When K2TiI2Br4 (space group C2/m) is calculated with r2SCAN+rVV10, the magnitude of the Ti quadrupole coupling constant is 12.4 MHz, the highest nuclear quadrupole resonance frequency of titanium is 2.65 MHz, the electric field gradient Vzz at I is 29.4 ×10²¹ V/m², the EFG asymmetry parameter η at the I site is 0.04, the magnitude of the I quadrupole coupling constant is 489 MHz and the highest nuclear quadrupole resonance frequency of iodine is 147 MHz.
When Cs2RbRuO4 (space group #5) is calculated with r2SCAN, the magnitude of the Ru quadrupole coupling constant is 12.4 MHz and the highest nuclear quadrupole resonance frequency of ruthenium is 3.70 MHz.
When K2[B(OH)3](C2O4) (space group #62) is calculated with r2SCAN+rVV10, the magnitude of the B quadrupole coupling constant is 2.48 MHz and the highest nuclear quadrupole resonance frequency of boron is 1.25 MHz.
When ScInTeSe (space group #160) is calculated with r2SCAN+rVV10, the magnitude of the In quadrupole coupling constant is 62.3 MHz, the highest nuclear quadrupole resonance frequency of indium is 10.4 MHz, the electric field gradient Vzz at Te is 7.94 ×10²¹ V/m², the EFG asymmetry parameter η at the Te site is 0.00, the electric field gradient Vzz at Se is 3.02 ×10²¹ V/m² and the EFG asymmetry parameter η at the Se site is 0.00.
When LaIrB (space group #64) is calculated with r2SCAN, the magnitude of the B quadrupole coupling constant is 1.89 MHz and the highest nuclear quadrupole resonance frequency of boron is 1.08 MHz.
We ran r2SCAN on LaMgSn6 (space group #123) and found that its magnitude of the Mg quadrupole coupling constant is 2.42 MHz and its highest nuclear quadrupole resonance frequency of magnesium is 0.725 MHz.
We ran r2SCAN+rVV10 on Ac2SnI2 (space group #166) and found that its magnitude of the I quadrupole coupling constant is 55.2 MHz and its highest nuclear quadrupole resonance frequency of iodine is 16.6 MHz.
When Ba2MgAg2 (space group #127) is calculated with r2SCAN, the magnitude of the Mg quadrupole coupling constant is 2.13 MHz, the highest nuclear quadrupole resonance frequency of magnesium is 0.639 MHz, the electric field gradient Vzz at Ag is 7.49 ×10²¹ V/m² and the EFG asymmetry parameter η at the Ag site is 0.28.
We ran r2SCAN on Na2RhCuH6 (space group P-3m1) and found that its magnitude of the H quadrupole coupling constant is 0.061 MHz and its highest nuclear quadrupole resonance frequency of hydrogen is 0.049 MHz.
When orthorhombic CuGeO3 is calculated with r2SCAN+U, the magnitude of the Ge quadrupole coupling constant is 19.7 MHz and the highest nuclear quadrupole resonance frequency of germanium is 3.27 MHz.
When Cs2Na(CO3)2 (space group #166) is calculated with r2SCAN, the magnitude of the Na quadrupole coupling constant is 2.25 MHz, the highest nuclear quadrupole resonance frequency of sodium is 1.12 MHz, the electric field gradient Vzz at C is 2.93 ×10²¹ V/m², the EFG asymmetry parameter η at the C site is 0.00, the electric field gradient Vzz at O is 9.77 ×10²¹ V/m² and the EFG asymmetry parameter η at the O site is 0.36.
We ran r2SCAN on Rb2ZnSn (space group #63) and found that its magnitude of the Zn quadrupole coupling constant is 38.2 MHz, its highest nuclear quadrupole resonance frequency of zinc is 11.3 MHz, its electric field gradient Vzz at Sn is 1.51 ×10²¹ V/m² and its EFG asymmetry parameter η at the Sn site is 0.47.
We ran r2SCAN on V6MoGe (space group Cmmm) and found that its magnitude of the Ge quadrupole coupling constant is 13.8 MHz and its highest nuclear quadrupole resonance frequency of germanium is 2.26 MHz.
When Ti9In2Ga (space group #123) is calculated with r2SCAN, the magnitude of the Ga quadrupole coupling constant is 1.45 MHz and the highest nuclear quadrupole resonance frequency of gallium is 0.726 MHz.
We ran r2SCAN+rVV10 on KScGeBr6 (space group #163) and found that its magnitude of the Sc quadrupole coupling constant is 0.987 MHz, its highest nuclear quadrupole resonance frequency of scandium is 0.211 MHz, its electric field gradient Vzz at Ge is -0.082 ×10²¹ V/m², its EFG asymmetry parameter η at the Ge site is 0.00, its magnitude of the Ge quadrupole coupling constant is 0.389 MHz and its highest nuclear quadrupole resonance frequency of germanium is 0.065 MHz.
We ran r2SCAN on ZrS (space group P4/nmm) and found that its magnitude of the S quadrupole coupling constant is 3.01 MHz and its highest nuclear quadrupole resonance frequency of sulfur is 1.50 MHz.
When Th3P4-type Hf3N4 is calculated with r2SCAN, the magnitude of the N quadrupole coupling constant is 0.464 MHz and the highest nuclear quadrupole resonance frequency of nitrogen is 0.348 MHz.
We ran r2SCAN+rVV10 on DySBr (space group #59) and found that its magnitude of the Br quadrupole coupling constant is 59.7 MHz and its highest nuclear quadrupole resonance frequency of bromine is 30.4 MHz.
When Ca2LaNi4Al2 (space group #12) is calculated with r2SCAN, the magnitude of the La quadrupole coupling constant is 71.3 MHz, the highest nuclear quadrupole resonance frequency of lanthanum is 15.2 MHz, the electric field gradient Vzz at Al is 3.60 ×10²¹ V/m², the EFG asymmetry parameter η at the Al site is 0.26, the magnitude of the Al quadrupole coupling constant is 12.8 MHz and the highest nuclear quadrupole resonance frequency of aluminum is 3.78 MHz.
We ran r2SCAN on Mg2Ti2Ir3 (space group #166) and found that its magnitude of the Ti quadrupole coupling constant is 24.7 MHz and its highest nuclear quadrupole resonance frequency of titanium is 5.29 MHz.
When BaLa2ZnS5 (space group I4/mcm) is calculated with r2SCAN, the magnitude of the La quadrupole coupling constant is 22.0 MHz, the highest nuclear quadrupole resonance frequency of lanthanum is 4.68 MHz, the electric field gradient Vzz at Zn is -2.78 ×10²¹ V/m², the EFG asymmetry parameter η at the Zn site is 0.00, the magnitude of the Zn quadrupole coupling constant is 8.21 MHz and the highest nuclear quadrupole resonance frequency of zinc is 2.46 MHz.
When Ti8Nb2CrSb5 (space group #97) is calculated with r2SCAN, the magnitude of the Nb quadrupole coupling constant is 34.3 MHz, the highest nuclear quadrupole resonance frequency of niobium is 5.68 MHz, the electric field gradient Vzz at Cr is 2.17 ×10²¹ V/m², the EFG asymmetry parameter η at the Cr site is 0.00, the magnitude of the Cr quadrupole coupling constant is 7.88 MHz and the highest nuclear quadrupole resonance frequency of chromium is 3.94 MHz.
We ran r2SCAN+rVV10 on LiSrSb (space group #62) and found that its magnitude of the Sr quadrupole coupling constant is 14.0 MHz, its highest nuclear quadrupole resonance frequency of strontium is 2.31 MHz, its electric field gradient Vzz at Sb is 4.20 ×10²¹ V/m², its EFG asymmetry parameter η at the Sb site is 0.32, its magnitude of the Sb quadrupole coupling constant is 55.2 MHz and its highest nuclear quadrupole resonance frequency of antimony is 16.2 MHz.
When La2MgNi4Sn3 (space group #115) is calculated with r2SCAN, the magnitude of the Mg quadrupole coupling constant is 5.50 MHz and the highest nuclear quadrupole resonance frequency of magnesium is 1.65 MHz.
When V2PdC (space group P63/mmc) is calculated with r2SCAN, the magnitude of the Pd quadrupole coupling constant is 47.5 MHz, the highest nuclear quadrupole resonance frequency of palladium is 14.3 MHz, the electric field gradient Vzz at C is 0.06 ×10²¹ V/m² and the EFG asymmetry parameter η at the C site is 0.00.
We ran r2SCAN on Ti6InC (space group #148) and found that its magnitude of the In quadrupole coupling constant is 54.2 MHz, its highest nuclear quadrupole resonance frequency of indium is 9.03 MHz, its electric field gradient Vzz at C is 0.23 ×10²¹ V/m² and its EFG asymmetry parameter η at the C site is 0.00.
When CrRuO4 (space group #109) is calculated with r2SCAN+U, the magnitude of the Ru quadrupole coupling constant is 33.2 MHz and the highest nuclear quadrupole resonance frequency of ruthenium is 9.76 MHz.
When LaZrTe3 (space group #12) is calculated with r2SCAN+rVV10, the magnitude of the Zr quadrupole coupling constant is 21.0 MHz and the highest nuclear quadrupole resonance frequency of zirconium is 6.16 MHz.
When Ba2CuMoO6 (space group #139) is calculated with r2SCAN+U, the magnitude of the Cu quadrupole coupling constant is 101 MHz, the highest nuclear quadrupole resonance frequency of copper is 50.3 MHz, the electric field gradient Vzz at Mo is -7.53 ×10²¹ V/m², the EFG asymmetry parameter η at the Mo site is 0.03, the magnitude of the Mo quadrupole coupling constant is 4.00 MHz and the highest nuclear quadrupole resonance frequency of molybdenum is 1.20 MHz.
We ran r2SCAN on Mg2Ga4Ge (space group #139) and found that its magnitude of the Ga quadrupole coupling constant is 26.8 MHz, its highest nuclear quadrupole resonance frequency of gallium is 14.1 MHz, its electric field gradient Vzz at Ge is 5.70 ×10²¹ V/m², its EFG asymmetry parameter η at the Ge site is 0.00, its magnitude of the Ge quadrupole coupling constant is 27.0 MHz and its highest nuclear quadrupole resonance frequency of germanium is 4.51 MHz.
When La2Ni4GaAl (space group #164) is calculated with r2SCAN, the magnitude of the Ga quadrupole coupling constant is 47.8 MHz, the highest nuclear quadrupole resonance frequency of gallium is 23.9 MHz, the electric field gradient Vzz at Al is 3.76 ×10²¹ V/m², the EFG asymmetry parameter η at the Al site is 0.00, the magnitude of the Al quadrupole coupling constant is 13.3 MHz and the highest nuclear quadrupole resonance frequency of aluminum is 4.00 MHz.
When CaNiUS3 (space group #63) is calculated with r2SCAN, the magnitude of the Ni quadrupole coupling constant is 6.77 MHz and the highest nuclear quadrupole resonance frequency of nickel is 3.38 MHz.